Simulation summary

Crystal & Symmetry & Case & Theory & Remark & Result & measured \\
\hline
RhPdNi₂Si₂ & P4mm & - & r²SCAN & - & volumetric mass density 8.626 g/cm^3; mean distance to the closest neighbouring atom 2.325 Å; a 3.482 Å; lattice constant c 6.080 Å; mean Si-site bond distance (CN = 9) 2.424 Å & - \\
TiNbPd4 & C2/m & - & PBEsol & - & volumetric mass density 10.44 g/cm^3; mean distance to the closest neighbouring atom 2.737 Å; a 4.732 Å; b-axis length 8.386 Å; lattice constant c 4.730 Å; β angle of the conventional unit cell 106.3 deg & - \\
MnHgSSe & P3m1 & - & PBEsol & not the ground state & volumetric mass density 6.099 g/cm^3; mean distance to the closest neighbouring atom 2.445 Å; a 4.146 Å; lattice constant c 6.705 Å; mean Mn-site bond distance (CN = 4) 2.480 Å & - \\
LuSc5Se4Te4 & P-1 & - & r²SCAN & - & volumetric mass density 5.457 g/cm^3; mean distance to the closest neighbouring atom 2.759 Å; a 7.193 Å; b-axis length 7.988 Å; lattice constant c 7.989 Å; mean Te-site bond distance (CN = 5) 2.973 Å & - \\
LaPt₃B & P4mm & - & r²SCAN & - & volumetric mass density 14.55 g/cm^3; mean distance to the closest neighbouring atom 2.326 Å; a 4.040 Å; lattice constant c 5.140 Å; mean La-site bond distance (CN = 16) 3.175 Å & - \\
Sn₉Si₂C & P3m1 & - & r²SCAN & - & volumetric mass density 5.388 g/cm^3; mean distance to the closest neighbouring atom 2.576 Å; a 4.320 Å; lattice constant c 21.68 Å; average distance from the Sn site to its first coordination shell 2.703 Å & - \\
LaGe & P6₃/mmc & atoms initially in the NiAs-type arrangement & r²SCAN & - & volumetric mass density 5.668 g/cm^3; mean distance to the closest neighbouring atom 3.152 Å; a 4.259 Å; lattice constant c 7.889 Å; shortest La nearest-neighbor distance 3.152 Å & - \\
Pb₅Sn₂Te₇ & Immm & ordered Immm structure with 29% unlike-atom pairs & r²SCAN & - & volumetric mass density 7.517 g/cm^3; mean distance to the closest neighbouring atom 3.222 Å; a 4.587 Å; b-axis length 6.490 Å; lattice constant c 32.15 Å & - \\
Nb₆MoNi₅ & Immm & - & r²SCAN & - & volumetric mass density 8.878 g/cm^3; mean distance to the closest neighbouring atom 2.585 Å; a 4.345 Å; b-axis length 6.019 Å; lattice constant c 13.54 Å; mean Ni-site bond distance (CN = 8) 2.676 Å & - \\
Cs₂Zn₂BiP & P6̄m2 & - & r²SCAN & - & volumetric mass density 5.173 g/cm^3; mean distance to the closest neighbouring atom 2.985 Å; a 4.449 Å; lattice constant c 11.92 Å; mean Bi-site bond distance (CN = 3) 2.568 Å & - \\
Fe₃Ga₂Si₄ & Cmcm & - & r²SCAN & - & volumetric mass density 6.311 g/cm^3; mean distance to the closest neighbouring atom 2.360 Å; a 3.597 Å; b-axis length 12.18 Å; lattice constant c 10.07 Å; mean Ga-site bond distance (CN = 11) 2.627 Å & - \\
FeCl2 & P21 & - & rVV10 & not the ground state & volumetric mass density 3.307 g/cm^3; mean distance to the closest neighbouring atom 2.466 Å; a 3.524 Å; b-axis length 11.50 Å; lattice constant c 6.280 Å; β angle of the conventional unit cell 90.01 deg & FeCl2 (CdCl2 type, R-3m): density 3.16 g/cm³ (artificial material) \\
Nb₅CrC₃N₃ & P3m1 & - & r²SCAN & - & volumetric mass density 7.683 g/cm^3; mean distance to the closest neighbouring atom 2.188 Å; a 2.960 Å; lattice constant c 16.94 Å; mean Cr-site bond distance (CN = 6) 2.116 Å & - \\
Sr4Sb2S & I4/mmm & - & r²SCAN & - & volumetric mass density 4.020 g/cm^3; mean distance to the closest neighbouring atom 2.984 Å; a 5.468 Å; lattice constant c 17.30 Å; mean Sr-site bond distance (CN = 2) 2.953 Å & - \\
CeSeF & P6₃/mmc & - & PBEsol & - & volumetric mass density 6.789 g/cm^3; mean distance to the closest neighbouring atom 2.610 Å; a 4.096 Å; lattice constant c 8.017 Å; mean Se-site bond distance (CN = 12) 3.100 Å & - \\
La₈W₂Te₄SeS & C2/m & - & r²SCAN & - & volumetric mass density 6.840 g/cm^3; mean distance to the closest neighbouring atom 2.993 Å; a 15.48 Å; b-axis length 8.597 Å; lattice constant c 9.406 Å; β angle of the conventional unit cell 125.5 deg & - \\
La2Pt4InCd3 & P-4m2 & - & r²SCAN & - & volumetric mass density 11.23 g/cm^3; mean distance to the closest neighbouring atom 2.812 Å; a 4.309 Å; lattice constant c 12.03 Å; average distance from the Cd site to its first coordination shell 2.707 Å & - \\
NiRh₂Ti₃ & P3̄m1 & - & r²SCAN & - & volumetric mass density 7.850 g/cm^3; mean distance to the closest neighbouring atom 2.621 Å; a 4.330 Å; lattice constant c 5.317 Å; average distance from the Ti site to its first coordination shell 2.787 Å & - \\
CaPbTeO6 & P312 & - & r²SCAN & - & volumetric mass density 6.175 g/cm^3; mean distance to the closest neighbouring atom 2.016 Å; a 5.423 Å; lattice constant c 4.972 Å; mean Ca-site bond distance (CN = 6) 2.412 Å & - \\
NaInBiH & P63mc & - & HSE06 & - & volumetric mass density 5.500 g/cm^3; mean distance to the closest neighbouring atom 2.314 Å; a 4.623 Å; lattice constant c 11.35 Å; mean Bi-site bond distance (CN = 3) 2.905 Å & - \\
Sr₃IrC₃P₂N & Pm & - & HSE06 & - & volumetric mass density 4.346 g/cm^3; mean distance to the closest neighbouring atom 1.924 Å; a 9.228 Å; b-axis length 5.664 Å; lattice constant c 9.290 Å; β angle of the conventional unit cell 116.8 deg & - \\
C₆H₁₂S₂ & P1̄ & - & HSE06+D3 & - & volumetric mass density 1.209 g/cm^3; mean distance to the closest neighbouring atom 1.171 Å; a 4.590 Å; b-axis length 9.480 Å; lattice constant c 10.25 Å; average distance from the S site to its first coordination shell 1.712 Å & - \\
CdSnO₂Br₂ & P4mm & - & r2SCAN+rVV10 & - & volumetric mass density 6.079 g/cm^3; mean distance to the closest neighbouring atom 2.448 Å; a 3.738 Å; lattice constant c 8.270 Å; mean Cd-site bond distance (CN = 4) 2.364 Å & - \\
Rb₂InBr₄Cl & I4mm & - & r²SCAN & - & volumetric mass density 3.528 g/cm^3; mean distance to the closest neighbouring atom 2.830 Å; a 7.894 Å; lattice constant c 9.680 Å; mean Rb-site bond distance (CN = 10) 3.753 Å & - \\